Formula	Symmetry	System	Theory	Remark	Result
near-interface N dangling bond with mixed back bonds (two Al, one Ga) for Si3N4 on polar-oriented Al0.25Ga0.75N	-	0.8 Å into the Al0.25Ga0.75N from interface 2, the N face, (000-1), of Al0.25Ga0.75N against Si3N4, total charge 0, reaction: N-H + H′2 → N-H′ + HH′	r2SCAN meta-GGA	one path at one site in one model; an end point may not be fully relaxed; more than one step, with one saddle converged; the path dips below its end; not checked against measurements	reverse barrier 0.86 eV
rutile SnO2	P42/mnm, No. 136	tantalum atom occupying a tin lattice site, defects of charge +1 at 1×10²⁰ cm⁻³, no scattering by free electrons or holes, mean over crystal directions	PBEsol (partly with r2SCAN force constants) + T-matrix and Boltzmann transport	the same calculation in r2SCAN missed its lab check on dopants that give free carriers; the defect's scattering is probably a little low	lattice thermal conductivity at 200 K 46.0 W/(m K); lattice thermal conductivity at 400 K 22.7 W/(m K); lattice thermal conductivity at 600 K 15.0 W/(m K)
monoclinic HfO2	-	silicon atom occupying a hafnium lattice site, lowest-energy configuration for each charge state	DD-r2SCAN	the supercell may bias an open shell's anisotropy; not checked against measurements	slope of the formation energy with tensile biaxial strain in the (001) plane (charge -1, Fermi level at the valence band top) -28 meV/%; slope of the formation energy with tensile strain under uniaxial stress along [100] (charge -1, Fermi level at the valence band top) -90 meV/%
Co substituting for Al at the Σ3 (112)[1-10] symmetric tilt grain boundary in CsCl-type NiAl	-	areal solute density 4.98 atoms/nm²	LDA + Landauer transport	the same calculation in r2SCAN missed its lab check on pure metals' clean boundaries; the solute changed the boundary's structure; the functionals differ widely on the added resistance; what a magnetic solute adds depends strongly on the functional; the functionals differ on the solute's moment; may not be converged; its magnetic state is unsure	specific resistance of one spin channel alone (spin up) 1.46 fΩ m²; specific resistance of one spin channel alone (spin down) 1.46 fΩ m²